Computed values

Ni₄PtLa₂Sb₃ (space group C222), tin-for-antimony substitution (5-fold site), on 1 of 9 sublattice sites by HSE06 → density of states within about 0.4 eV of the Fermi level 0.436 states/eV per atom